{"compound": "Zn2SeS", "space_group": "R3m", "method": "r²SCAN+rVV10", "ρ_calc [g/cm^3]": 4.81, "signed distance to the hull of all other phases (positive above) [meV/atom]": 13, "cohesive energy [eV atom⁻¹]": 3.17}
{"compound": "CsGaP2", "space_group": "P21", "method": "r²SCAN", "cell volume per atom [A^3/atom]": 27.9}
{"compound": "Hf3TiNi4Ge4 (hafnium titanium nickel germanide)", "space_group": "Pm", "method": "r²SCAN", "formation energy from the elements [eV atom⁻¹]": -0.74}
{"compound": "ZnTl2SiP4", "space_group": "I-42m", "method": "r²SCAN", "net spin moment [μ_B/atom]": 0.00}
{"compound": "Mg3Ni2Mn3O8 (magnesium nickel manganese oxide)", "space_group": "R-3m", "method": "r²SCAN+U", "net spin moment [μ_B/atom]": 0.31}
{"compound": "orthorhombic holmium orthochromite", "method": "PBEsol+U", "static ε_r": 16.3}
{"compound": "BNH", "space_group": "Cm", "method": "r²SCAN+rVV10", "K_0 [GPa]": 48}
{"compound": "Dy2Ni3P3O", "space_group": "P4/nmm", "method": "r²SCAN", "cell volume per atom [A^3/atom]": 14.2}
{"compound": "tetragonal PbTiO3", "space_group": "P4mm", "method": "r²SCAN+U", "formation energy from the elements [eV atom⁻¹]": -2.55, "measured": "formation enthalpy -1198.7 kJ/mol (macedonite, 298.15 K)"}
{"compound": "Al2HfO5 (aluminum hafnium oxide)", "space_group": "P21/c", "method": "r²SCAN", "computed minimum direct band gap [eV]": 5.69}
{"compound": "LiGaTi2O6 (lithium gallium titanium oxide)", "space_group": "R3", "method": "r²SCANh", "computed minimum direct band gap [eV]": 4.78, "bandgap calculated with spin–orbit coupling (SOC) [eV]": 4.74, "ρ_calc [g/cm^3]": 4.55, "signed distance to the hull of all other phases (positive above) [meV/atom]": 30}
{"compound": "Ge3SiS8", "space_group": "P21/m", "method": "r²SCAN", "remark": "relaxed again to a c axis 7% longer than its try's", "ion-clamped dielectric constant": 5.00}
{"compound": "Tl3MoF6 (thallium molybdenum fluoride)", "space_group": "C2/m", "system": "wavelength: 193", "method": "HSE06 with independent particles", "α at 193 nm based on the HSE06 electronic structure [per μm]": 73.47, "ion-clamped IPA dielectric constant computed on HSE06 bands": 3.26}
{"compound": "K3NaBe2F8 (potassium sodium beryllium fluoride)", "space_group": "P-3m1", "method": "r²SCAN", "modulus of rigidity (G) [GPa]": 23, "modulus of elasticity [GPa]": 57}
{"compound": "K2CuO2 (potassium copper oxide)", "space_group": "Immm", "method": "r²SCAN+U", "cell volume per atom [A^3/atom]": 15.2}
{"compound": "MnGe2O6", "space_group": "Pnnm", "system": "temperature: 300, grain: 20", "method": "Boltzmann equation in r²SCAN", "⟨Γ/ω⟩ (phonon BTE, r2SCAN, 300 K) [%]": 0.84, "proportion of κ_L due to wave-like phonon tunnelling at 300 K (Boltzmann equation, r2SCAN) [%]": 1.86}
{"compound": "Y4AsTe3", "space_group": "Pm-3m", "method": "r²SCAN", "smallest principal value of ħω_p [eV]": 5.29, "second-highest principal plasma energy divided by the highest": 1, "solar absorptance of a flat surface [%]": 49, "T_vis (daylight, 200 nm thick film) [%]": 2, "negative of the ratio of the real to the imaginary part of the permittivity at 555 nm": 0.00, "R(555 nm) [%]": 18}
{"compound": "MgAl2Ti3O10 (magnesium aluminum titanium oxide)", "space_group": "P-1", "method": "r²SCAN", "ion-clamped dielectric constant": 4.68, "min ω_opt(Γ) [cm-1]": 167, "frequency of the highest optical mode at the Γ point (LO–TO splitting included) [cm-1]": 906, "lowest polar phonon frequency [cm-1]": 167, "static birefringence Δn(0)": 1.77}
{"compound": "CuSiPS", "space_group": "R3m", "method": "r²SCAN+rVV10", "cell volume per atom [A^3/atom]": 17.5}
{"compound": "Li3In2AlTe6 (lithium indium aluminum telluride)", "space_group": "I-42d", "method": "r²SCAN", "ρ_calc [g/cm^3]": 4.47, "signed distance to the hull of all other phases (positive above) [meV/atom]": 0, "cohesive energy [eV atom⁻¹]": 3.04}
{"compound": "BaSn7S8", "space_group": "Cm", "method": "r²SCAN+rVV10", "net spin moment [μ_B/atom]": 0.00}
{"compound": "AgHgZnInSeS3", "space_group": "Pc", "method": "r²SCAN", "net spin moment [μ_B/atom]": 0.00}
{"compound": "Be4MoO7 (beryllium molybdenum oxide)", "space_group": "P63mc", "system": "temperature: 300", "method": "Boltzmann equation in r²SCAN", "average lattice thermal conductivity at 300 K (r2SCAN) [W/m-K]": 29.3, "κ_lat along the lowest-conductivity axis (T = 300 K, BTE, r²SCAN) [W/m-K]": 28.24, "anisotropy factor κ_lat(max)/κ_lat(min) at T = 300 K from the BTE with the r2SCAN meta-GGA": 1.11, "mean fractional phonon linewidth ⟨Γ/ω⟩ at T = 300 K from r²SCAN [%]": 0.7, "proportion of κ_L due to wave-like phonon tunnelling at 300 K (Boltzmann equation, r2SCAN) [%]": 1.76}
{"compound": "V5Ge3N", "space_group": "P63/mcm", "method": "r²SCAN", "maximum local moment m_max [μ_B]": 0.98, "μ_0M [T]": 0.00, "magnitude of the spin polarization at the Fermi level [%]": 0.00, "ferromagnetic stabilization energy relative to the lowest competing magnetic order [meV per magnetic atom]": -7}
{"compound": "ZnGa2GeAs4", "space_group": "I-42m", "system": "temperature: 300", "method": "r²SCAN", "lattice thermal conductivity along the most conductive direction at 300 K (BTE, r2SCAN) [W/m-K]": 25.28, "average LTC at 300 K excluding isotope scattering, from r2SCAN Boltzmann transport calculations [W/m-K]": 25.79, "four-phonon scattering fraction for heat-carrying modes at 300 K from the Boltzmann transport equation with r2SCAN [%]": 9.0, "phonon MFP at 50% of cumulative κ_L at 300 K from the Boltzmann transport equation with r2SCAN [nm]": 219.2, "κ_L along a at 300 K (BTE, r2SCAN) [W/m-K]": 25.01, "component of the lattice thermal conductivity tensor along b at 300 K (DFT-r2SCAN, BTE) [W/m-K]": 25.01}
{"compound": "Y2NBr2", "space_group": "P-3m1", "method": "r²SCAN", "second-highest principal plasma energy divided by the highest": 1, "solar absorptance of a flat surface [%]": 69, "T_vis (daylight, 200 nm thick film) [%]": 18, "negative of the ratio of the real to the imaginary part of the permittivity at 555 nm": 0.00, "R(555 nm) [%]": 13, "555 nm reflectivity contrast between light polarizations [points]": 19}
{"compound": "intermetallic Ta2VRe2(103) slab", "space_group": "I4/mmm", "method": "r²SCAN", "γ_surf [J m⁻²]": 3.43}
{"compound": "ZnSb2 (zinc antimonide)", "space_group": "I41/amd", "method": "r²SCAN", "remark": "without scattering by electrons; metallic, and in good metals electrons carry most of the heat; the lattice part leaves out scattering by electrons, so may be too high", "κ_L along a at 300 K (BTE, r2SCAN) [W/m-K]": 15.53, "component of the lattice thermal conductivity tensor along b at 300 K (DFT-r2SCAN, BTE) [W/m-K]": 15.53, "κ_L,c(300 K) from DFT (r2SCAN) + phonon BTE [W/m-K]": 9.62, "average LTC at 300 K excluding isotope scattering, from r2SCAN Boltzmann transport calculations [W/m-K]": 13.82, "lattice thermal conductivity along the most conductive direction at 300 K (BTE, r2SCAN) [W/m-K]": 15.53}
{"compound": "intermetallic Hf2Zr2CuAu(100) slab", "space_group": "Cmmm", "method": "r²SCAN", "γ_surf [J m⁻²]": 1.92}
{"compound": "La3Y9Sc7Ga12SbO48", "space_group": "R3", "method": "r²SCAN", "cell volume per atom [A^3/atom]": 12.6}
{"compound": "chalcopyrite MgSnAs2(110) slab", "space_group": "I-42d", "method": "r²SCAN+rVV10", "γ_surf [J m⁻²]": 0.77}
{"compound": "MoTc2C2 (molybdenum technetium carbide)", "space_group": "P63/mmc", "system": "(10-13) surface", "method": "r²SCAN", "electron work function [eV]": 4.49}